Simulation summary

DFT (PBEsol) run on orthorhombic ordered Sn0.75Ge0.25O2 [Pmmm] finished: V/N = 11.5 A^3/atom
PBE+D3(BJ) run on trigonal ZrPtS4 [P-3m1] finished: D_calc = 5.866 g/cm³, average nearest-neighbor distance ⟨dNN⟩ = 2.472 Å, unit cell dimension a = 3.594 Å, c-axis length = 20.98 Å, Pt-site bond length averaged over the 6 nearest neighbours = 2.396 Å
DFT (PBE) run on rhombohedral Si2CGe [R3m], -1.5% strain applied along the [0001] axis finished: V/N = 15.3 A^3/atom
HSE06@PBE run on Sr2F3Cl [R3m] finished: computed band gap = 7.42 eV